Crystal; Symmetry; System; Method; Remark; Surface energy γ [J/m^2]
chalcopyrite CuBSe2; I-42d; (110) surface, 3.7 Å film; WC; doubtful: it includes the strain energy of another functional's geometry; 0.33
CsPdO6I; P312; (11-20) surface, 10.3 Å film; rev-vdW-DF2; doubtful: it includes the strain energy of another functional's geometry; 1.06
Li4CuNBr2; No. 71; (100) surface, 5.5 Å film; r2SCAN+D4; -; 0.92
intermetallic Mg2PdAu6; No. 12; (010) surface, 3.9 Å film; r2SCAN; -; 1.20